- amorphous SiO2 surface model (OH coverage = 4.1 nm⁻²), band of the C-C stretch of CH3 bonded to C (mixed with the N-C stretch of CH2 bonded to C and N; rock of CH3 bonded to C; the lower in wavenumber of 2 such; one mode per cell) at the reacting site before the step O-H* + O-Hf(NEtMe)3* → (O)2Hf(NEtMe)2* + HNEtMe (earlier: Hf(NEtMe)4 binds at O-H and loses NEtMe as HNEtMe), 1.5 nm² per periodic cell: r²SCAN+rVV10 (remark: such values missed their lab check in r2SCAN+rVV10; one small patch, and a learned potential made the glass) harmonic frequency ω 892 cm⁻¹, harmonic freq. (deuterated, H → D) 740 cm⁻¹